a free-standing (111) film of 6 cation layers cut from cubic (fluorite, Fm-3m) CeO2, 1×2 cell, bare, doped with 2 Gd for Ce and 1 O vacancy per 102 Å² cell, dopants in the outermost cation layer by r2SCAN+rVV10 (remark: not checked against measurements) → solution energy (taking up bixbyite Gd2O3 and giving off fluorite CeO2) 0.204 eV per Gd, ΔE$_{vac}$(doped) − ΔE$_{vac}$(undoped) with ΔE$_{vac}$ taken as dopant-side face minus far face -0.31 eV
vacuum-separated HfO$_2$ (010) slab containing 6 cation planes and constructed from the non-centrosymmetric orthorhombic structure (space group Pca2_1), polar axis c, 2×1 cell, bare, doped with 2 Gd for Hf and 1 O vacancy per 53 Å² cell, dopants in the outermost cation layer at the face with the higher vacuum level before doping by PBEsol on r2SCAN+rVV10 geometries (remark: not checked against measurements) → E$_{sol}$ vs. Gd$_2$O$_3$ (bixbyite, consumed) and HfO$_2$ (monoclinic, released) -0.189 eV per Gd, ΔE$_{vac}$(doped) − ΔE$_{vac}$(undoped), both taken as the originally higher-E$_{vac}$ face minus the originally lower one -1.74 eV
freestanding (001)-oriented monoclinic Hf$_{0.5}$Zr$_{0.5}$O$_2$ (P21/c) thin film with a thickness of 6 cation layers, layer-ordered Hf/Zr, (2×1) surface cell, no adsorbates, 2 Gd on Hf sites with 1 O vacancy per 53 Å² cell, dopants in the middle layers by one-shot HSE06 on r2SCAN+rVV10 orbitals and geometries (remark: not checked against measurements) → E$_{sol}$ vs. Gd$_2$O$_3$ (bixbyite, consumed) and HfO$_2$ (monoclinic, released) 0.566 eV per Gd